First-principles data

Cs3Au2F [Cmcm]
functional: DFT (r2SCAN)
volume: 39.8 Å³ per atom

TlFe2AuBr8 [P-1]
functional: r²SCAN+U+rVV10
volume: 32.2 Å³ per atom

Ba2Zn3Bi4 [Cmce]
functional: r²SCAN+rVV10
volume: 28.8 Å³ per atom

orthorhombic HgNiO [Cmmm, #65]
functional: DFT (r2SCAN)
volume: 15.2 Å³ per atom

tetragonal RaPb2BrF5 [P4/nmm, #129]
functional: DFT (r2SCAN)
volume: 19.7 Å³ per atom

monoclinic Li3PrPm2Se6 [C2/m, #12]
functional: DFT (r2SCAN)
volume: 24.9 Å³ per atom

monoclinic LiMnP2S6 [C2/c, #15]
functional: r²SCAN+rVV10
volume: 20.9 Å³ per atom

Ti5NbIn6 [Immm]
functional: DFT (r2SCAN)
volume: 19.2 Å³ per atom

tetragonal ErCo2Ge2 [I4/mmm, #139]
functional: DFT (r2SCAN)
volume: 15.5 Å³ per atom

triclinic Cr2Ni9As [P-1, #2]
functional: DFT (r2SCAN)
volume: 11.1 Å³ per atom

orthorhombic Ba2Rh4Si5 [Cmcm, #63]
functional: DFT (r2SCAN)
volume: 18.9 Å³ per atom

rhombohedral Sr2AgN [R3m, #160]
functional: r²SCAN+rVV10
volume: 24.3 Å³ per atom